We ran r2SCAN ΔSCF on a Ta atom (bonded to 6 N at 2.13 to 2.37 Å; 4.3 Å into the electrode from the electrode's outer plane) in a stack of monoclinic HfO2(001) between TaN(001) electrodes (remark: atoms' shifts narrowly missed their lab check; one small model of the interface; the stack has a lower, rebuilt form) and found that its EB^F(Ta 4f, solid) − EB^V(Ta 4f, TaF5 gas) is -11.65 eV and its XPS binding-energy shift of Ta 4f referenced to the average line in the electrode's interior is 0.30 eV.